Computed values

[HISS] alpha-Al2O3, hydrogen interstitial defect paired with substitutional hafnium on the aluminum site (H_i–Hf_Al), net spin 0 μB at charge +2 and 1 μB at charge +1, in a metastable form at charge +1 (remark: one charge is never the lowest (negative U); the pair isn't bound at some charges): mass-weighted structural difference ΔQ = (Σ mi ΔR_i²)^½ between charge states +2 and +1 = 1.21 amu^½ Å, largest atomic displacement between the +2 and +1 charge states = 0.10 Å
[hybrid DFT (HSE06)] tetragonal SrTiO3 (I4/mcm), Tc on Ti's site, net spin 2 μB at charge +1 and 3 μB at charge 0 (remark: depends on the cell's size; may include a distortion of the host itself): mass-weighted structural difference ΔQ = (Σ mi ΔR_i²)^½ between charge states +1 and 0 = 1.49 amu^½ Å, largest atomic displacement between the +1 and 0 charge states = 0.09 Å
[hybrid DFT (HSE06)] quartz (SiO2) (P3221), oxygen-site vacancy paired with substitutional carbon on the silicon site (V_O–C_Si), net spin 0 μB at charge +2 and 1 μB at charge +1, in a metastable form at charge +1 (remark: one charge is never the lowest (negative U); an unsure charge correction): mass-weighted structural difference ΔQ = (Σ mi ΔR_i²)^½ between charge states +2 and +1 = 2.61 amu^½ Å, largest atomic displacement between the +2 and +1 charge states = 0.38 Å
[HISS] monoclinic HfO2, oxygen–hafnium divacancy (V_O–V_Hf), on the O site with 3 Hf neighbours at a mean 2.08 Å, net spin 0 μB at charge 0 and 1 μB at charge -1, in a metastable form at charge 0 (remark: one charge is never the lowest (negative U)): mass-weighted structural difference ΔQ = (Σ mi ΔR_i²)^½ between charge states 0 and -1 = 5.75 amu^½ Å, largest atomic displacement between the 0 and -1 charge states = 0.94 Å
[hybrid DFT (HSE06)] ZnSe, substitutional copper on the zinc site (Cu_Zn), net spin 1 μB at charge 0 and 0 μB at charge -1: mass-weighted structural difference ΔQ = (Σ mi ΔR_i²)^½ between charge states 0 and -1 = 2.58 amu^½ Å, largest atomic displacement between the 0 and -1 charge states = 0.10 Å
[hybrid DFT (HSE06)] H_i near the Si3N4/Al0.25Ga0.75N interfaces (polar faces of Al0.25Ga0.75N), 0.1 Å into the amorphous Si3N4 from interface 2, the N face, (000-1), of Al0.25Ga0.75N against Si3N4, bonded to 1 N at charge +1, bonded to 1 Si at charge -1 (remark: one site in one model; this method missed its lab check; includes rebonding): mass-weighted atomic displacement on charge capture or emission, ΔQ (+1/-1) = 6.1 amu^½ Å
[hybrid DFT (HSE06)] C-type Sc2O3, substitutional fluorine on the oxygen site (F_O), net spin 0 μB at charge +1 and 1 μB at charge 0: mass-weighted structural difference ΔQ = (Σ mi ΔR_i²)^½ between charge states +1 and 0 = 2.19 amu^½ Å, largest atomic displacement between the +1 and 0 charge states = 0.19 Å
[DFT (r2SCAN)] beta-Si3N4, oxygen interstitial defect paired with substitutional hafnium on the silicon site (O_i–Hf_Si), net spin 0 μB at charge 0 and 1 μB at charge -1 (remark: one charge is never the lowest (negative U)): mass-weighted structural difference ΔQ = (Σ mi ΔR_i²)^½ between charge states 0 and -1 = 4.72 amu^½ Å, largest atomic displacement between the 0 and -1 charge states = 0.73 Å
[DD-r²SCAN] tetragonal rutile SnO2, Re on Sn's site, net spin 1 μB at charge +2 and 2 μB at charge +1: mass-weighted structural difference ΔQ = (Σ mi ΔR_i²)^½ between charge states +2 and +1 = 1.45 amu^½ Å, largest atomic displacement between the +2 and +1 charge states = 0.08 Å
[HISS] bixbyite In2O3 (Ia-3), N on O's site next to a vacancy of O, net spin 1 μB at charge +2 and 0 μB at charge +1, in a metastable form at charge +2 (remark: one charge is never the lowest (negative U)): mass-weighted structural difference ΔQ = (Σ mi ΔR_i²)^½ between charge states +2 and +1 = 3.84 amu^½ Å, largest atomic displacement between the +2 and +1 charge states = 0.36 Å
[DFT (r2SCAN)] zinc-blende SiGe (F-43m), P on Si's site next to a vacancy of Si, an ordered alloy, net spin 1 μB at charge 0 and 2 μB at charge -1 (remark: the spin is unsure; the same atoms are lower as another defect): mass-weighted structural difference ΔQ = (Σ mi ΔR_i²)^½ between charge states 0 and -1 = 2.56 amu^½ Å, largest atomic displacement between the 0 and -1 charge states = 0.14 Å
[DFT (r2SCAN)] cubic Y2O3 (Ia-3), substitutional silicon on the yttrium site (Si_Y), on the Y site with 6 O neighbours at a mean 2.28 Å, net spin 1 μB at charge 0 and 0 μB at charge -1, in a metastable form at charge -1 (remark: one charge is never the lowest (negative U); one charge would lose its carrier to a band): mass-weighted structural difference ΔQ = (Σ mi ΔR_i²)^½ between charge states 0 and -1 = 2.28 amu^½ Å, largest atomic displacement between the 0 and -1 charge states = 0.13 Å
[hybrid DFT (HSE06)] 4H-SiC (P63mc), oxygen interstitial defect paired with a silicon-site vacancy (O_i–V_Si), on the hexagonal site of Si, net spin 1 μB at charge +1 and 0 μB at charge 0 (remark: the same atoms are lower as another defect; the spin is unsure; may be a broken-symmetry spin state): mass-weighted structural difference ΔQ = (Σ mi ΔR_i²)^½ between charge states +1 and 0 = 2.73 amu^½ Å, largest atomic displacement between the +1 and 0 charge states = 0.42 Å
[hybrid DFT (HSE06)] Si, nickel interstitial defect paired with a substitutional aluminum impurity (Ni_i–Al_Si), net spin 1 μB at charge 0 and 0 μB at charge -1: mass-weighted structural difference ΔQ = (Σ mi ΔR_i²)^½ between charge states 0 and -1 = 2.72 amu^½ Å, largest atomic displacement between the 0 and -1 charge states = 0.33 Å
[hybrid DFT (HSE06)] zinc-blende GaAs (F-43m), vacancy of Ga next to interstitial H, net spin 1 μB at charge -1 and 0 μB at charge -2: mass-weighted structural difference ΔQ = (Σ mi ΔR_i²)^½ between charge states -1 and -2 = 2.46 amu^½ Å, largest atomic displacement between the -1 and -2 charge states = 0.10 Å
[hybrid DFT (HSE06)] interstitial Ga near the interface of amorphous Al2O3 on amorphous InGaZn4O7, 4.7 Å into the amorphous Al2O3 from interface 1, bonded to 5 O at charge +3, bonded to 1 Al + 2 O at charge +1 (remark: one site in one model; one charge is only metastable; not converged with the cell's size; this method missed its lab check; includes rebonding): mass-weighted atomic displacement on charge capture or emission, ΔQ (+3/+1) = 20.9 amu^½ Å
[DFT (r2SCAN)] β-Ga2O3 (C2/m), oxygen-site vacancy paired with substitutional sulfur on the oxygen site (V_O–S_O), on the O site with 3 Ga neighbours at a mean 1.91 Å and the O site with 3 Ga neighbours at a mean 1.91 Å, net spin 0 μB at charge +2 and 1 μB at charge +1, in a metastable form at charge +2 (remark: one charge is never the lowest (negative U)): mass-weighted structural difference ΔQ = (Σ mi ΔR_i²)^½ between charge states +2 and +1 = 7.33 amu^½ Å, largest atomic displacement between the +2 and +1 charge states = 0.80 Å
[hybrid DFT (HSE06)] GaN, gallium-site vacancy paired with substitutional germanium on the gallium site (V_Ga–Ge_Ga), net spin 1 μB at charge -1 and 0 μB at charge -2: mass-weighted structural difference ΔQ = (Σ mi ΔR_i²)^½ between charge states -1 and -2 = 1.62 amu^½ Å, largest atomic displacement between the -1 and -2 charge states = 0.09 Å
[HISS] monoclinic ZrO2, substitutional cadmium on the zirconium site (Cd_Zr), net spin 0 μB at charge 0 and 1 μB at charge -1 (remark: one charge is never the lowest (negative U)): mass-weighted structural difference ΔQ = (Σ mi ΔR_i²)^½ between charge states 0 and -1 = 4.22 amu^½ Å, largest atomic displacement between the 0 and -1 charge states = 0.71 Å
[DFT (r2SCAN)] InGaZnO4 (P2/m), oxygen self-interstitial paired with substitutional tungsten on the indium site (O_i–W_In), with its cations ordered, on the In site with 6 O neighbours at a mean 2.19 Å, net spin 0 μB at charge +1 and 1 μB at charge 0, in a metastable form at charge +1 (remark: one charge would lose its carrier to a band): mass-weighted structural difference ΔQ = (Σ mi ΔR_i²)^½ between charge states +1 and 0 = 2.18 amu^½ Å, largest atomic displacement between the +1 and 0 charge states = 0.12 Å
[DFT (r2SCAN)] MgO, substitutional carbon on the oxygen site (C_O), net spin 0 μB at charge +4 and 1 μB at charge +3 (remark: it has rearranged away from the named sites; one charge is never the lowest (negative U); an unsure charge correction): mass-weighted structural difference ΔQ = (Σ mi ΔR_i²)^½ between charge states +4 and +3 = 4.15 amu^½ Å, largest atomic displacement between the +4 and +3 charge states = 0.52 Å
[DD-r²SCAN] rhombohedral LaAlO3 (R-3c), substitutional magnesium on the aluminum site (Mg_Al), net spin 2 μB at charge +1 and 1 μB at charge 0: mass-weighted structural difference ΔQ = (Σ mi ΔR_i²)^½ between charge states +1 and 0 = 2.77 amu^½ Å, largest atomic displacement between the +1 and 0 charge states = 0.19 Å
[hybrid DFT (HSE06)] interstitial O near the interface of SiO2 on Si(001) under 1.5% biaxial tension, 5.1 Å into the amorphous SiO2 from interface 2, bonded to 1 O + 1 Si at charge 0, bonded to 2 Si at charge -2 (remark: one site in one model; the defect moves or rebonds away from this site; not converged with the cell's size; its depth differs with its charge; this method missed its lab check; includes rebonding): mass-weighted atomic displacement on charge capture or emission, ΔQ (-1/-2) = 19.6 amu^½ Å
[hybrid DFT (HSE06)] anatase TiO2 (I41/amd), vanadium (V, which isn't a vacancy) on Ti's site, net spin 1 μB at charge +2 and 0 μB at charge +1 (remark: the same atoms are lower as another defect): mass-weighted structural difference ΔQ = (Σ mi ΔR_i²)^½ between charge states +2 and +1 = 2.44 amu^½ Å, largest atomic displacement between the +2 and +1 charge states = 0.20 Å